Zn2Pt2Sm (P4/mmm) by r²SCAN → speed of sound (shear waves, polycrystal) 1.792 km s⁻¹, Debye temperature from elastic constants 224.1 K
Tl2MgH4 (I4/mmm) by DFT-LDA → mean density of states in a window of roughly ±0.2 eV centred on EF 0.073 states/eV per atom
KHSeO3 (P-1) by SCAN → calculated minimum direct band gap 4.863 eV
WVB4 (Pmmm) by r²SCAN → mean density of states in a window of roughly ±0.2 eV centred on EF 0.420 states/eV per atom